PBEsol run on AuAlSiSe₄ (I4̄, No. 82) finished: elastic constant C13 = 33.96 GPa, elastic constant C33 = 64.64 GPa, elastic constant C44 = 29.41 GPa, Poisson's ratio νH in the Hill approximation = 0.272, longitudinal acoustic velocity (polycrystalline average) = 3.560 km/s, transverse wave speed cT in a polycrystalline solid = 1.992 km/s
PET-MAD-S 1.6 (machine-learned potential) run on InNbF5 (Imma) finished: formation energy per atom = -2.8 eV/atom
PBEsol run on Fe₃Ni (Immm, No. 71), at 8 GPa finished: average volume per atom = 11 A^3/atom
PET-OMAD-S (machine-learned potential) run on Zn2PbTe4 (I-42m) finished: average volume per atom = 31 A^3/atom
MACE-MPA-0 (machine-learned potential) run on MgLaIrGe₂ (F222, No. 22), I4̄m2 ordering finished: average volume per atom = 20 A^3/atom
EAM (force field) run on Pt₃Ag₂Cu₂ (C2/m, No. 12) finished: average volume per atom = 14 A^3/atom
r2SCAN run on ZrTi₃Pd₄In₂Sb₂ (C2, No. 5) finished: formation energy per atom = -0.7 eV/atom
r2SCAN run on Mo2Ta2S3Te5 (P3m1), on the lattice of Mo2V2S3Te5 finished: total magnetic moment per atom = 0.1 μB per atom
PET-OMAD-S (machine-learned potential) run on CsGeBiCl₆ (P312, No. 149) finished: G_VRH = 4.05 GPa, VRH-averaged elastic modulus E = 10.94 GPa, elastic constant C11 = 22.67 GPa, elastic constant C12 = 14.10 GPa, elastic constant C13 = 9.33 GPa, elastic constant C33 = 11.52 GPa
PBEsol run on Ga₂B₄AsSb₅ (Pmm2, No. 25) (remark: without LO-TO splitting) finished: ω_max(Γ) = 591 cm^-1
PBEsol run on PbHfSe3 (Amm2) finished: average volume per atom = 28 A^3/atom
HSE06 run on D019 MoIr₃, uniaxial strain ∥ [11̄00]: -1.5% finished: DOS near EF (about ±0.2 eV) = 0.466 states/eV per atom, strain energy = 6.260 meV per atom, axial stress under uniaxial loading (tensile positive) = -9.428 GPa